formula	space group	case	theory	remark	enthalpy of formation [eV/atom]
monoclinic Hf2NbSnS8	P2/m	-	HSE06+D3(BJ)	-	-1.34
tetragonal BaBi2PdO5	P4/mbm	-	PBEsol	-	-1.41
monoclinic ordered Hg0.2Zn0.8Se0.2Te0.8	Cm	-	mBEEF	doubtful: it includes the strain energy of another functional's geometry	-0.49
trigonal TaTi2Si2C5	P3m1	-	AM05	-	0.01
monoclinic AsOF	P21	P21 before optimization	RPA@r2SCAN	doubtful: it includes the strain energy of another functional's geometry	-1.72
monoclinic Ge2BiSbTe6	Cm	-	PET-MAD-S 1.6 (machine-learned potential)	-	-0.09
trigonal RuCu2	P-3m1	-	BLYP	-	0.18
tetragonal LaCoPb6	P4/mmm	-	PET-OMat-S (machine-learned potential)	-	0.04
cubic NaBaHgBi	F-43m	-	MACE-MPA-0 (machine-learned potential)	-	-0.61
rhombohedral NaScTi2O6	R3	-	HSE06	-	-3.18
Pt4GeSi	P4/mmm	-	LDA	doubtful: it includes the strain energy of another functional's geometry	-0.57
tetragonal Zr8Cr	I4/mmm	-	r2SCAN+rVV10	-	0.19